First-principles data

crystal	system	functional	remark	relative energy with respect to the wurtzite film [meV per formula unit]
layered hexagonal ZnO doped with 25 cat% Ca, held flat	in-plane cell vectors of the wurtzite phase's (0001) plane scaled by +1% biaxial strain, one special quasi-random Zn36Ca12O48 cell	DFT-r2SCAN	not checked against measurements	129.6
Mg-Si co-doped h-BN-like AlN (8.33% Mg, 8.33% Si of cation sites), constrained to be planar	in-plane cell vectors of the wurtzite phase's (0001) plane scaled by +3% biaxial strain, one special quasi-random Al40Mg4Si4N48 cell	DFT-PBEsol	not checked against measurements	178.3